At the DFT (r2SCAN) level, the 99Ru Mössbauer spectrum of Y10Mg3Ru [P63/mmc] shows a quadrupolar coupling constant at the Ru nucleus of 0.79 mm/s, a zz component of the Ru electric-field-gradient tensor in its principal axis system of 10.2 ×10²¹ V/m² and a η of the EFG at Ru of 0.07.

At the DFT (r2SCAN) level, Cu2PtIr3B3 [Amm2] shows a zz component of the Pt electric-field-gradient tensor in its principal axis system of -2.56 ×10²¹ V/m² and a η of the EFG at Pt of 0.92.